| Compound | Space group | Case | Method | Remark | Result |
|---|---|---|---|---|---|
| θ-Al<sub>2</sub>O<sub>3</sub> | C2/m | Si replacing Al, Al site with O coordination number 4 and average bond distance 1.77 Å, supercell moment 0 μB for charge +1, 1 μB for charge 0 | DFT-HSE06 | one charge is never the lowest (negative U) | trap level E<sub>t</sub> − E<sub>v</sub> (+/0) 6.26 eV; trap depth E<sub>c</sub> − E<sub>t</sub> (+/0) 0.32 eV |
| Al<sub>5</sub>Y<sub>3</sub>O<sub>12</sub> garnet | - | Re replacing Y | r2SCAN with HSE06 band edges | spin-orbit coupling matters here, and is left out; less sure for a partly filled d or f shell; the host's gap may be too narrow | trap level E<sub>t</sub> − E<sub>v</sub> (2+/+) 2.65 eV; trap depth E<sub>c</sub> − E<sub>t</sub> (2+/+) 3.60 eV; trap level E<sub>t</sub> − E<sub>v</sub> (+/0) 3.96 eV; trap depth E<sub>c</sub> − E<sub>t</sub> (+/0) 2.29 eV; trap level E<sub>t</sub> − E<sub>v</sub> (0/−) 4.97 eV; trap depth E<sub>c</sub> − E<sub>t</sub> (0/−) 1.28 eV |